{"compound": "ZnGeSn2O6", "space_group": "R3", "system": "copper dopant on a zinc site (Cu_Zn), 1 in 4", "method": "DD-PBE0", "theoretical widest band gap in the vicinity of the Fermi level [eV]": 1.287, "theoretical occupied-unoccupied gap [eV]": 0.000, "total magnetic moment per cell [μB]": 1, "maximum site-projected spin moment [μB]": 0.164}
{"compound": "Ta3MoSi2C6", "space_group": "P3m1", "system": "neutral tantalum vacancy (V_Ta) (site 1 of 3), 48-atom cell, from the pure elements", "method": "SevenNet-0 (machine-learned potential)", "formation enthalpy [eV]": 5.51}